Computed values

## rutile titanium dioxide, Ir(Ti) defect, charge +3, spin 1, about D2h symmetry, nucleus: O with 3 Ti at 1.94 to 2.00 Å, 4.56 Å from the atom with the most spin, mean of 8 alike
PBEsol on HSE06 geometries results
remark: the ground state is unsure; the sign means little, as η is near 1
quadrupole coupling eQVzz/h of ¹⁷O: -1.00 MHz

## monoclinic zirconia [P21/c], Al(Zr)–V(O) complex, charge 0, spin 1/2, on the O site with 3 Zr at a mean 2.09 Å, about C1 symmetry, nucleus: O with 1 Al at 1.92 Å and 2 Zr at 2.04 to 2.07 Å, 3.7 Å from the atom with the most spin
DFT-HSE06 results
remark: the sign means little, as η is near 1
quadrupole coupling eQVzz/h of ¹⁷O: 0.54 MHz
field-gradient asymmetry η: 0.98

## monoclinic hafnium oxide [P21/c], La(Hf)–W(Hf) complex, charge 0, spin 1/2, about C1 symmetry, nucleus: O with 3 Hf at 2.09 to 2.39 Å, 1 W at 2.17 Å and 1 O at 2.32 Å, 2.17 Å from the atom with the most spin
PBEsol on HSE06 geometries results
remark: the sign means little, as η is near 1
quadrupole coupling eQVzz/h of ¹⁷O: -2.32 MHz

## ordered Hf0.5Zr0.5O2 [Pc], Ta(Hf) defect, polar orthorhombic phase, Hf and Zr in alternate (001) planes, charge -1, spin 1, about C1 symmetry, nucleus: O with 1 Hf at 2.02 Å, 1 Zr at 2.08 Å and 1 Ta at 2.17 Å, 2.17 Å from the atom with the most spin
r²SCAN on HSE06 geometries results
quadrupole coupling eQVzz/h of ¹⁷O: 1.70 MHz
net spin on the atom (in its Voronoi cell): 0.065 electrons

## zinc oxide, Ag(Zn)–Mg(Zn) complex, charge 0, spin 1/2, about C1 symmetry, nucleus: O with 3 Zn at 1.94 Å and 1 Ag at 2.29 Å, 2.29 Å from the atom with the most spin
r²SCAN on HSE06 geometries results
quadrupole coupling eQVzz/h of ¹⁷O: 1.06 MHz
net spin on the atom (in its Voronoi cell): 0.075 electrons

## theta-alumina, Ga(Al)–H(i) complex, charge 0, spin 1/2, on the Al site with 4 O at a mean 1.77 Å, about C1 symmetry, nucleus: O with 1 H at 1.49 Å and 3 Al at 1.79 to 1.93 Å, 1.49 Å from the atom with the most spin
r²SCAN on HSE06 geometries results
remark: this charge is never the stable one
quadrupole coupling eQVzz/h of ¹⁷O: 0.63 MHz
net spin on the atom (in its Voronoi cell): 0.196 electrons

## HfSiO4 [I41/amd], Al on Si's site next to interstitial H, charge -1, spin 1/2, about C1 symmetry, nucleus: O with 1 Si at 1.64 Å and 2 Hf at 2.10 to 2.32 Å, 1.92 Å from the atom with the most spin
r²SCAN on HSE06 geometries results
remark: this charge is never the stable one
quadrupole coupling eQVzz/h of ¹⁷O: -2.56 MHz
net spin on the atom (in its Voronoi cell): 0.119 electrons

## tetragonal strontium titanate, F(O)–Mg(Ti) complex, charge 0, spin 1/2, on the O site with 4 Sr and 2 Ti at a mean 2.49 Å, about C1 symmetry, nucleus: O with 2 Ti at 1.93 to 2.00 Å and 2 Sr at 2.65 to 2.74 Å, 2.68 Å from the atom with the most spin
r²SCAN on HSE06 geometries results
remark: this charge is never the stable one; some of the distortion may be the host's own
quadrupole coupling eQVzz/h of ¹⁷O: -1.43 MHz
net spin on the atom (in its Voronoi cell): 0.073 electrons

## ZrSiO4 [I41/amd], vacancy of O next to a vacancy of Si, charge -3, spin 1/2, about Cs symmetry, nucleus: O with 2 Zr at 1.92 to 2.00 Å, 4.57 Å from the atom with the most spin
r²SCAN on HSE06 geometries results
quadrupole coupling eQVzz/h of ¹⁷O: 1.29 MHz
net spin on the atom (in its Voronoi cell): 0.035 electrons

## carbon [Fd-3m], Mg(C)–O(C) complex, charge +1, spin 3/2, about Cs symmetry, nucleus: O with 2 C at 1.42 Å and 1 Mg at 1.72 Å, part of the defect, 2.09 Å from the atom with the most spin
r²SCAN on HSE06 geometries results
remark: the ground state is unsure
quadrupole coupling eQVzz/h of ¹⁷O: -12.4 MHz
net spin on the atom (in its Voronoi cell): 0.100 electrons

## cubic yttrium oxide, F(O)–Ge(Y) complex, charge -1, spin 1/2, on the Y site with 6 O at a mean 2.28 Å, about C1 symmetry, nucleus: O with 3 Y at 2.18 to 2.20 Å, 3.18 Å from the atom with the most spin
r²SCAN on HSE06 geometries results
quadrupole coupling eQVzz/h of ¹⁷O: 0.81 MHz
net spin on the atom (in its Voronoi cell): 0.026 electrons

## quartz (silica) [P3221], Ir(i) defect, charge 0, spin 1/2, about C1 symmetry, nucleus: O with 2 Si at 1.61 to 1.63 Å, 2.91 Å from the atom with the most spin
r²SCAN on HSE06 geometries results
quadrupole coupling eQVzz/h of ¹⁷O: -5.27 MHz
net spin on the atom (in its Voronoi cell): 0.018 electrons